First-principles data

| crystal | space group | case | method | remark | result |
|---|---|---|---|---|---|
| P21/c-phase Hf0.5Zr0.5O2 with 6.25% of cation sites La, 3.12% of cation sites Si and 1.56% of O sites vacant to compensate charge | - | zero external stress, random alloy modelled by one Zr15Hf14La2SiO63 SQS | r²SCAN | not checked against measurements | energy relative to the polar orthorhombic Pca2_1 phase -32.6 meV per formula unit |
| an O vacancy with 2 N in place of 2 O beside it near the interface of amorphous Al2O3 on amorphous InGaZnO4 | - | 6.4 Å into the amorphous InGaZnO4 from interface 1 | HSE06 | one site in one model; shallow levels aren't counted; includes a wider rearrangement of the stack | equilibrium charge state for EF = E_VBM of a-InGaZnO4 4 e; equilibrium defect charge in the n-type limit, EF = EC of amorphous InGaZnO4 0.00 e |
| GaP | - | phosphorus-on-gallium antisite, minimum-energy configuration at every charge state | DD-r2SCAN | not checked against measurements | relaxation volume in charge state 0 -0.8 Å3; slope of the defect formation energy versus biaxial strain in the (001) plane (tensile positive) for charge state 0 5 meV/%; minimum ∂E_form/∂ε over orientations, uniaxial tension along [110] with lateral relaxation, charge state 0 -30 meV/%; strain derivative of the defect formation energy for uniaxial stress along [110] (tensile strain positive), charge state 0, maximum over defect orientations 35 meV/% |
| the reaction NH3* → NH2* + H* on Ir(111) precovered with 1.2 (MeCp) per nm² | - | 1.61 nm² cell | rev-vdW-DF2 | - | N-H separation at the saddle point for the dissociating bond 1.65 Å; magnitude of the imaginary vibrational wavenumber at the saddle point, slab kept rigid 804 cm-1; net charge on the adsorbate at the saddle point (Bader partitioning) -0.12 e; ZPE correction to Ea,fwd -0.23 eV |
| gaseous B(CH2Ph)Cl2⁻ | - | doublet, anion of: (benzyl)dichloroborane | ωB97X-D3(BJ) | - | energy of zero-point vibrations 3.391 eV |
| MnP-type NiSi | - | substitutional silver impurity at the nickel site neighboring a vacancy on the nickel sublattice, ground-state configuration along the migration path | r²SCAN | a rival form or path lies close; not checked against measurements | Ω_rel 4.3 Å3 |
| anatase polymorph of TiO2 with 1 Al and 1 P incorporated substitutionally at Ti sites for every 8 formula units | - | most stable of the configurations tested, unstressed, P1 space group, axes in the ideal anatase setting with a ≤ b | r2SCAN+rVV10 | this method missed its lab check; the cell is polar, so this may be a frozen ferroelectric's response | soft-mode frequency along the a axis 134 cm-1; soft-mode wavenumber along b 106 cm-1; wavenumber of the soft transverse optical phonon polarised along c 256 cm-1; soft-mode fraction of the ionic dielectric constant along a 0.10; fraction of the b-axis ionic permittivity due to the soft mode 0.14; fraction of the c-axis ionic permittivity due to the soft mode 0.19 |
| a 6-atom Ag cluster on a free monolayer of MoS2, with one top S in 16 missing | - | lowest form found, unreacted with the surface | r2SCAN+rVV10 | this method missed its lab check; each separated part has a vacancy of its own | average adatom–adatom binding energy per atom of the cluster, isolated-adatom reference (positive = attractive) -0.50 eV; dissociation energy for loss of one atom as an isolated adatom -0.28 eV; energy required to break up into separate 4- and 2-atom clusters on the surface 0.34 eV; energy required to break up into separate 3- and 3-atom clusters on the surface -0.12 eV |
| alpha-Al2O3 | R-3c | substitutional hafnium impurity at the aluminum site neighboring a substitutional nitrogen impurity at the oxygen site, charge 0, C1 symmetry, local vibrational mode: the only one | r²SCAN | the structure may be metastable in r2SCAN; may lie within the host's longitudinal optical band | fraction of the mode's kinetic energy localized on the defect's N atom 0.65; normalized kinetic energy distribution (KED) weight in the mode for a neighboring Al atom 1.84 Å away from the defect's N 0.05; polar angle θ of the displacement relative to c (defect N) 44 deg |
| low-density a-InGaZnO4 model with ρ = 5.24 g·cm⁻³ | - | O atom (bonded to 3 In at 2.09 to 2.16 Å), pristine structure from quench run 8 | r²SCAN | such values missed their lab check; a learned potential made the glass | ¹⁷O quadrupolar coupling constant C_Q 4.74 MHz; EFG asymmetry parameter η 0.80 |
| cubic Sc2O3 | - | substitutional nitrogen impurity at the oxygen site neighboring a vacancy on the oxygen sublattice, charge state -1 | r²SCAN | such values missed their lab check | O 1s XPS binding energy shift from the pristine host (initial-state approximation, one atom 4.0 Å away from the defect center) -0.10 eV; O 1s XPS binding energy shift from the pristine host (initial-state approximation, one atom 4.1 Å away from the defect center) -0.29 eV; O 1s XPS binding energy shift from the pristine host (initial-state approximation, one atom 4.2 Å away from the defect center) -0.17 eV |
| polar orthorhombic (Pca21) HfO2 with La on 12.5% of the cation sites and compensating vacancies on 3.12% of the O sites | - | stress-free, one quasi-random Hf28La4O62 cell, single domain, axis 1 the long one and 3 along the polarization as counted from fluorite | r2SCAN+rVV10 | not checked against measurements | elastic stiffness constant C11 317 GPa; elastic stiffness constant C22 366 GPa; elastic stiffness constant C33 370 GPa; elastic stiffness constant C23 136 GPa; elastic stiffness constant C13 128 GPa; elastic stiffness constant C12 127 GPa |
| isolated neutral F–Lu diatomic system | - | collision: head-on, energy: CM frame, electronic state: lowest found | scalar-relativistic MP2 | not checked against measurements | minimum approach distance at an energy of 1000 eV 0.4876 Å; minimum approach distance at an energy of 3000 eV 0.3339 Å |
| P4mm PbTiO3(001) ferroelectric capacitor with SrO-terminated SrRuO3(001) top and bottom electrodes in short circuit | - | monodomain ferroelectric of 17 cation planes with TiO2 terminations, biaxially strained by -3%, cubic-perovskite-type SrRuO3 epitaxially strained to it, atomically sharp interfaces, planes counted from the interface with negative bound polarization charge | r2SCAN+rVV10 | not checked against measurements | mean cation Bader charge q_Bader in cation plane 13 2.28 e; mean cation Bader charge q_Bader in cation plane 14 1.43 e; mean cation Bader charge q_Bader in cation plane 15 2.27 e; mean cation Bader charge q_Bader in cation plane 16 1.42 e; mean cation Bader charge q_Bader in cation plane 17 2.23 e |
| oxygen interstitial (O_i) in a-In-Ga-Zn-O with In:Ga:Zn = 5:1:6 | - | at a site where it rests at charge 0 as a peroxide ion, with O bonded to Zn at 2.15 Å, In at 2.26 Å, Zn at 2.45 Å, and O bonded to Zn at 2.01 Å, In at 2.23 Å, Ga at 2.32 Å, Fermi level at the conduction band minimum, against ½O2 | DD-PBE0 | a learned potential made the glass; not checked against measurements, and a related check on crystals missed; one site in one model | energy required to form the defect in charge state 0 0.76 eV; energy required to form the defect in charge state -2 -0.73 eV |
| [NbO(C5H7O2)(OH)2(H2O)](aq) | - | distorted octahedral, singlet, ligand bound by 2 carbonyl O; ligand, in any protonation state: acetylacetonate | ωB97M-V/SMD//B3LYP-D4 with no outer waters | - | highest occupied molecular orbital (HOMO) energy -9.220 eV; LUMO eigenvalue (state may have diffuse character) 0.202 eV; continuum-model energy of solvation -118.3 kJ/mol; dipole moment 12.55 D |